| compound | symmetry | method | result |
|---|---|---|---|
| MgBe7Te8 | P213 | r2SCAN+rVV10 | crystallographic density D_x 4.87 g/cm^3; ΔE vs. competing phases 29 meV atom⁻¹; cohesive energy of the solid 3.57 eV per atom |
| FeTaO₄ | P2₁/c, #14 | r2SCAN+U | crystallographic density D_x 7.45 g/cm^3; ΔE vs. competing phases 27 meV atom⁻¹ |
| Y₂MoC₂ | P3̄m1, #164 | a learned potential, on a structure that the potential relaxed and DFT didn't | MLIP-relaxed volume (no DFT relaxation) 16.08 Å³ per atom; ΔE_f with both energy and relaxation from an ML potential instead of DFT -0.267 eV per atom; energy relative to competing phases from a machine-learning potential, on a geometry optimized with the potential but not with DFT 162 meV atom⁻¹ |
| AgCoPtO₄ | Imma, #74 | r²SCAN | enthalpy of formation -0.78 eV per atom |
| ScAsS3 | P21/m | r2SCAN+rVV10 | crystallographic density D_x 3.37 g/cm^3; ΔE vs. competing phases 114 meV atom⁻¹; cohesive energy of the solid 4.38 eV per atom |
| PtSn₃S₈ | P2/m, #10 | r²SCAN | logarithmic average phonon frequency ω_log at a doping of 0.05 electrons per atom in r2SCAN 19.8 meV |
| Nb4V3 | P6/mmm | GGA-PBEsol | G-modulus 48 GPa; E 131 GPa |
| BaRe2O6 | Pbam | r2SCAN, with independent particles | optical constant k of the film at 193 nm 0.46; 193 nm refractive index (RI) of the film 1.70 |